Computed values

| Compound | Symmetry | Theory | Result |
|---|---|---|---|
| FrPd2Sb | Pmmn | r2SCAN+rVV10 | total DOS at the Fermi energy calculated with SOC 0.43 per eV per atom |
| Au2ReCl8 | P-1 | r2SCAN+rVV10 | total DOS at the Fermi energy calculated with SOC 0.46 per eV per atom |
| Hf3Ir7Si4 | C2/m | r²SCAN | total DOS at the Fermi energy calculated with SOC 0.34 per eV per atom; SOC-corrected cohesive energy 6.81 eV per atom |
| RbHPo | Amm2 | r2SCAN+rVV10 | total DOS at the Fermi energy calculated with SOC 0.48 per eV per atom |
| HfZrTiNi2Pd2As4 | Pm | r²SCAN | total DOS at the Fermi energy calculated with SOC 0.13 per eV per atom |
| AgAu2In2 | Pmmn | r²SCAN | total DOS at the Fermi energy calculated with SOC 0.31 per eV per atom |
| BaScMgBi2 | I-4m2 | r2SCAN+rVV10 | total DOS at the Fermi energy calculated with SOC 0.48 per eV per atom |
| Sc3CoPt2 | Cmmm | r²SCAN | total DOS at the Fermi energy calculated with SOC 0.42 per eV per atom; SOC-corrected cohesive energy 5.49 eV per atom |
| Mn2Cu3Au4 | C2/m | r²SCAN | total DOS at the Fermi energy calculated with SOC 0.29 per eV per atom |
| PtTi3Te6 | R-3 | r²SCAN | total DOS at the Fermi energy calculated with SOC 0.51 per eV per atom |
| NaLiSn2S4 | Fmm2 | r²SCAN | total DOS at the Fermi energy calculated with SOC 0.14 per eV per atom |
| Hf4Rh12P | Im-3m | r²SCAN | total DOS at the Fermi energy calculated with SOC 0.74 per eV per atom; SOC-corrected cohesive energy 6.17 eV per atom |
| Ti3Ni2Au3 | P-62m | r²SCAN | total DOS at the Fermi energy calculated with SOC 0.61 per eV per atom |
| Zr3C2Sb | P6_3/mmc | r²SCAN | total DOS at the Fermi energy calculated with SOC 0.37 per eV per atom |
| La2CeAu2Zn2Si4 | Immm | r²SCAN | total DOS at the Fermi energy calculated with SOC 0.36 per eV per atom |
| YSb2 | C2/m | r2SCAN+rVV10 | total DOS at the Fermi energy calculated with SOC 0.27 per eV per atom |